Calculated properties

* monoclinic zirconium dioxide (P21/c), germanium-carbon pair (Ge(Zr)–C(O)), charge -1, spin 1/2, on the O site with 4 Zr at a mean 2.21 Å, about C1 symmetry, nucleus: Zr with 6 O at 2.07 to 2.29 Å and 1 C at 2.50 Å, 2.5 Å from the atom with the most spin: DD-PBE0 on HSE06 geometries (remark: this charge is never the stable one; the isotropic part is numerically unsure by about 3 MHz; the isotropic part lacks core polarization) ⁹¹Zr isotropic hyperfine coupling constant -8.97 MHz